DFT results

According to DFT (r2SCAN), Pt₂AgGa (P4/mmm) has a bulk modulus of 177 GPa.
At the hybrid DFT (HSE06) level, SrZn₂O₃ (Cmc2₁) shows a volume of 14.3 Å³/atom.
According to DFT (r2SCAN), Pd₆Ag₃As (C2/m) (spin polarization neglected) has a volume of 15.8 Å³/atom.
According to r²SCANh, K3B5O8(OH)2 (Fdd2) has a theoretical least direct gap of 6.40 eV, a density of 2.19 g/cm³ and an energy above competing phases of 4 meV/atom.